Simulation summary

2H-MoS$_2$ (P63/mmc) doped on the S site to Te/(Te + S) = 6.25% (2.3×10²¹ cm⁻³) (layered bulk, neutral dopants in a periodic supercell, undoped r2SCAN+rVV10 lattice parameters, without SOC) was studied in HSE06 on r2SCAN+rVV10 geometries (remark: not checked against measurements), where its E$_C$,K − E$_{CBM}$ (undoped host) equals 0.002 eV and its change in the K-point conduction valley energy measured from the band edge due to doping equals 0.166 eV.

Within LAK on r2SCAN+rVV10 geometries, 2H-MoTe2 (P63/mmc) with O on 1% of the Te sites (2.6×10²⁰ cm⁻³) (bulk layered crystal, periodic array of neutral dopants, at the undoped r2SCAN+rVV10 lattice, no spin-orbit coupling) (remark: not checked against measurements) is found to have an E$_C$,K − E$_{CBM}$ (undoped host) of 0.171 eV, a change in the K-point conduction valley energy measured from the band edge due to doping of -0.048 eV, a depth of the valence valley at K below the valence band edge in the undoped host of 0.025 eV and a doped-minus-undoped depth of the valence valley at K below the valence band edge of 0.046 eV.

2H-MoS2 (P63/mmc) with Nb on 3.12% of the Mo sites (5.8×10²⁰ cm⁻³) (bulk layered crystal, periodic array of neutral dopants, at the undoped r2SCAN+rVV10 lattice, no spin-orbit coupling) was studied in LAK on r2SCAN+rVV10 geometries (remark: not checked against measurements), where its E$_C$,K − E$_{CBM}$ (undoped host) equals 0.038 eV and its change in the K-point conduction valley energy measured from the band edge due to doping equals 0.009 eV.